We ran HISS on interstitial H near the interface of Al2O3 on cation-terminated In0.5Ga0.5As(001) (0.6 Å into the amorphous Al2O3 from interface 1, the upper cation-terminated (001) face of In0.5Ga0.5As against Al2O3, bonded to 1 O at charge +1, bonded to 1 O at charge -1) (remark: one site in one model; shallow levels aren't counted) and found that its charge state stable throughout the band gap of In0.5Ga0.5As is 1 e.